Simulation summary

Calculations on HN(CH3)2* → N(CH3)2* + H* on the Al-terminated Ni2Al3(10-11) surface with optB88-vdW//rev-vdW-DF2 (remark: not checked against measurements) yield a reaction energy (each species adsorbed separately) of -0.73 eV.
With r2SCAN+rVV10//rev-vdW-DF2, we obtain for the reaction Al(CH3)F2* → AlF2* + CH3* on Al-terminated D023-ZrAl3(110) (remark: this method puts whole depositions too far uphill) a reaction energy (each species adsorbed separately) of 0.61 eV.
With r2SCAN+rVV10//rev-vdW-DF2, we obtain for Hf(NH3)Br3(ads) → Hf(NH3)Br2(ads) + Br(ads) on HfN(100) with mixed Hf/N termination (remark: this method puts whole depositions too far uphill) a reaction energy (each species adsorbed separately) of -0.04 eV.
Calculations on the reaction AlCpCl2* → AlCl2* + (Cp)* on Al-terminated NiAl(100) with rev-vdW-DF2 (remark: this method puts whole depositions too far uphill; an adsorbate's ring lies on the surface, and has nearly left its metal) yield a reaction energy (each species adsorbed separately) of -0.41 eV.
Calculations on the reaction C2* → 2 C* on Ru/Si-terminated CsCl-type RuSi(110) precovered with 12.3 Si per nm² (slab cell with a surface area of 0.97 nm²) with RPBE//rev-vdW-DF2 (remark: not checked against measurements; the surface itself rearranges) yield a reaction energy (each species adsorbed separately) of 0.28 eV.
With optB88-vdW//rev-vdW-DF2, we obtain for the surface step Al(C2H5)2* + RuCl4* → Al(C2H5)2Cl* + RuCl3* on the Al/Ru-terminated (110) face of RuAl (remark: this method puts whole depositions too far uphill) a reaction energy (each species adsorbed separately) of 0.21 eV.
With r2SCAN+rVV10, we obtain for the reaction Ta-N + NH3 → Ta-NH2 + H-N of one molecule with one Ta-N bond in amorphous phase of Ta3N5 (at one representative 2.06 Å Ta–N bond, attacked Ta coordinated by 5 N, leaving N by 4 Ta at 100°, 112° and 134° to that bond) (remark: this method missed its lab check on reaction energies; a learned potential made the glass; other bonds change too; the search is unsure in glasses with a metal; the attacked bond doesn't fully break) a reaction energy (from the free gas and the empty glass, negative if favourable) of 1.48 eV.
With optB88-vdW//rev-vdW-DF2, we obtain for bond scission in SiBr3N(CH3)2* yielding SiBr2N(CH3)2* + Br* on Si-terminated HfSi(210) (axes chosen so that b < c < a) (remark: not checked against measurements; a bond is so stretched that an adsorbate may be little more than its pieces) a reaction energy (each species adsorbed separately) of -1.80 eV.
With optB88-vdW//rev-vdW-DF2, we obtain for cyclo[CH2CH2CH2CH2CH2CH2CH2CH2]* + * → cyclo[CH2CH2CH2CH2CH2CH2CH2CH]* + H* over Pt(111) (remark: not checked against measurements) a reaction energy (each species adsorbed separately) of 0.06 eV.
Calculations on the dissociation of adsorbed O2 into 2 O adatoms on Ru(0001) with PF3 preadsorbed at 2.9 nm⁻² (slab cell with a surface area of 1.02 nm²) with RPBE//rev-vdW-DF2 (remark: not checked against measurements; an adsorbed state may be short-lived) yield a reaction energy (each species adsorbed separately) of -3.44 eV.
Calculations on the reaction Ta(N(CH3)2)5(NH2)* → Ta(HN(CH3)2)(N(CH3)2)4(NH)* on N-terminated ε-TaN(10-11) with optB88-vdW//rev-vdW-DF2 (remark: this method puts whole depositions too far uphill) yield a reaction energy (each species adsorbed separately) of -0.20 eV.
Calculations on CHCHCH* dissociation into C2H2* and CH* on Ir(100) with optB88-vdW//rev-vdW-DF2 (remark: not checked against measurements) yield a reaction energy (each species adsorbed separately) of -0.52 eV.
With r2SCAN+rVV10//rev-vdW-DF2, we obtain for SiCl2OC(CH3)(CHC(CH3)(O))* → acac* + SiCl2* on Co/Si-terminated CoSi2(110) (acac: acetylacetonate) (remark: not checked against measurements) a reaction energy (each species adsorbed separately) of 0.28 eV.
With RPBE//rev-vdW-DF2, we obtain for the dissociation of adsorbed CH3 into adsorbed CH2 and H on Rh(211) with 7.5 preadsorbed CH3 per nm² (slab cell with a surface area of 1.07 nm²) (remark: not checked against measurements; an adsorbed state may be short-lived) a reaction energy (each species adsorbed separately) of -0.18 eV.
With r2SCAN+rVV10, we obtain for the reaction N-SiH2Cl* + N → N-SiHCl* + NH (hydrogen abstraction by a radical; following N-H* + SiH2Cl2 → N-SiH2Cl* + HCl; the grafted Si is bonded to one NH of the surface) on β-Si3N4(0001) with NH2 at 6.0 × 10¹⁴ cm⁻² and NH at 6.0 × 10¹⁴ cm⁻² (A_cell = 1.50 nm²) (remark: not checked against measurements) a reaction energy (from the separated reactants to the separated products) of 0.33 eV, a reaction energy (from the separated reactants to the adsorbed products, before desorption) of 0.09 eV and a desorption energy of the gaseous product of 0.24 eV.
With rev-vdW-DF2, we obtain for the reaction SiI2OCH3* → SiIOCH3* + I* on Si-terminated ZrSi2(021) (axes c < a < b) (remark: not checked against measurements) a reaction energy (each species adsorbed separately) of -0.65 eV.